DFT results

Calculations on neutral antisite In on the P sublattice (In(P)) (site 2 of 3) in In2PSb (P3m1, no. 156) (36-atom host supercell, chemical potentials taken from the elemental phases) with PBEsol yield an E_form of 1.7 eV.

With r2SCAN+SOC, we obtain for a neutral missing Pd atom (v(Pd)) in Zr2Pt3PdSi4 (P-4m2, no. 115) (40-atom host supercell, chemical potentials taken from the elemental phases) (remark: doubtful: it includes the strain energy of another functional's geometry) an E_form of 1.2 eV.

With WC, we obtain for a neutral H interstitial in LaCrP2O8 (P-3) (36-atom cell, from the pure elements) (remark: doubtful: it includes the strain energy of another functional's geometry) an E_form of 1.3 eV.

With r2SCAN, we obtain for a neutral Al-on-Mn antisite in MnCu4ZnAl2 (P4/mmm) (32-atom cell, from the pure elements) (remark: doubtful: it includes the strain energy of another functional's geometry) an E_form of 0.1 eV.

With MACE-MPA-0 (machine-learned potential), we obtain for a neutral missing Hf atom (v(Hf)) (site 2 of 4) in Hf4TaNb3N8 (Pm, no. 6) (32-atom host supercell, chemical potentials taken from the elemental phases) an E_form of 3.0 eV.

Calculations on neutral antisite Si on the Ga sublattice (Si(Ga)) (4-fold site) in La2Au4Ga3Si (P-4m2, no. 115) (30-atom host supercell, chemical potentials taken from the elemental phases) with PBEsol yield an E_form of 0.1 eV.

Calculations on a neutral Ba interstitial in Ba2SrCa (P4mm) (32-atom cell, from the pure elements) with SCAN+rVV10 (remark: doubtful: it includes the strain energy of another functional's geometry) yield an E_form of 1.4 eV.

Calculations on neutral antisite Co on the Ga sublattice (Co(Ga)) (site 1 of 3) in MnCo3Ga2 (P-3m1, no. 164) (36-atom host supercell, chemical potentials taken from the elemental phases) with r2SCAN+rVV10 yield an E_form of 0.5 eV.

With r2SCAN, we obtain for neutral antisite Mg on the Cd sublattice (Mg(Cd)) (site 2 of 2) in Mg3Cd3Zn2O8 (Amm2, no. 38) (32-atom host supercell, chemical potentials taken from the elemental phases) an E_form of -3.2 eV.

Calculations on neutral antisite Te on the As sublattice (Te(As)) in Sc3As2Te (I4/mmm, no. 139) (30-atom host supercell, chemical potentials taken from the elemental phases) with r2SCAN yield an E_form of 0.4 eV.

With LDA, we obtain for neutral antisite Ge on the Si sublattice (Ge(Si)) in Sc3Ni4Ge2Si2 (Immm, no. 71) (33-atom host supercell, chemical potentials taken from the elemental phases) (remark: doubtful: it includes the strain energy of another functional's geometry) an E_form of 0.5 eV.

With PBEsol, we obtain for a neutral missing Nb atom (v(Nb)) (site 1 of 4) in Zr3Nb4N7 (Cm, no. 8) (42-atom host supercell, chemical potentials taken from the elemental phases) an E_form of 1.2 eV.

With r2SCAN, we obtain for a neutral Pt vacancy (site 3 of 4) in Hf2TiPt9 (P4/mmm) (24-atom cell, from the pure elements) an E_form of 2.3 eV.

Calculations on a neutral missing Ca atom (v(Ca)) in Ca2PtAl3 (P63/mmc, no. 194) (36-atom host supercell, chemical potentials taken from the elemental phases) with r2SCAN yield an E_form of 2.0 eV.

Calculations on a neutral Zn vacancy (next to 4 Se) in Cd3Zn2Se4Te (R3m) (40-atom cell, from the pure elements) with HSE06 (remark: doubtful: it includes the strain energy of another functional's geometry) yield an E_form of 3.8 eV.

Calculations on a neutral native Cd interstitial (Cd(i)) in Pb2CdSe3 (P-3m1, no. 164) (24-atom host supercell, chemical potentials taken from the elemental phases) with r2SCAN+rVV10 (remark: doubtful: it includes the strain energy of another functional's geometry) yield an E_form of 2.2 eV.

Calculations on a neutral native Pb interstitial (Pb(i)) in PbCd5S2Se4 (Cm, no. 8) (36-atom host supercell, chemical potentials taken from the elemental phases) with PBEsol yield an E_form of 1.6 eV.

With rVV10, we obtain for a neutral missing Na atom (v(Na)) (site 2 of 2) in Na2TlInS4 (P2/m, no. 10) (32-atom host supercell, chemical potentials taken from the elemental phases) (remark: doubtful: it includes the strain energy of another functional's geometry) an E_form of 3.2 eV.

Calculations on a neutral missing S atom (v(S)) in HfZrCS (P-3m1, no. 164) (32-atom host supercell, chemical potentials taken from the elemental phases) with PBEsol yield an E_form of 4.3 eV.

Calculations on a neutral Ca vacancy in CaNiCuSi2 (I-4m2) (25-atom cell, from the pure elements) with r2SCAN yield an E_form of 3.8 eV.

Calculations on a neutral missing In atom (v(In)) (site 1 of 5) in In5Al3As4Sb4 (R3m, no. 160) (64-atom host supercell, chemical potentials taken from the elemental phases) with r2SCAN (remark: doubtful) yield an E_form of 3.6 eV.

Calculations on a neutral Co interstitial in Sc3CoIn2 (P4/mmm) (24-atom cell, from the pure elements) with PET-OMat-S (machine-learned potential) yield an E_form of 1.3 eV.

With PET-OMat-S (machine-learned potential), we obtain for neutral antisite Sc on the Ti sublattice (Sc(Ti)) in Mg2ScTi3S8 (R-3m, no. 166) (28-atom host supercell, chemical potentials taken from the elemental phases) an E_form of -1.4 eV.

Calculations on a neutral missing Mg atom (v(Mg)) (next to 8 Mg, 2 Sr and 2 Zn) in SrMg4Zn (Pmma, no. 51) (24-atom host supercell, chemical potentials taken from the elemental phases) with rev-vdW-DF2 (remark: doubtful: it includes the strain energy of another functional's geometry) yield an E_form of 0.8 eV.